Computed values

According to PBE+D3(BJ), PbSiN2 [P3m1] (+0.5% biaxial strain in the (0001) plane) has a volume of 15.1 Å³/atom. At the DFT (PBEsol) level, MgCdSn2P4 [I-4] (+1% (001) biaxial strain) shows a strain normal to the (001) plane of -1.225 %.